First-principles data

According to r2SCANh, PbSn₃SeS₃ (Cm) (remark: doubtful: it includes the strain energy of another functional's geometry) has a ΔH_mix relative to PbSn₃S₄ (Pm) and PbSn₃Se₄ (Pm) of 2.913 meV per atom.